Computed values

[HSE06 on r2SCAN geometries] pristine Si(100) in the p(2×2) buckled-dimer reconstruction after an uptake of 3.4 HBr nm⁻², recoil ejection of SiBr from the surface, kick along the outward normal to the group SiBr as a whole, which has 3 Si-Si bonds to the surface and whose Si lies 2.07 Å below the highest atom, 1.18 nm² cell at 0 K (remark: the same calculation in r2SCAN missed its lab check on differences between elements' cohesive energies): ΔE for removal of neutral SiBr to infinity (all atoms frozen) = 6.47 eV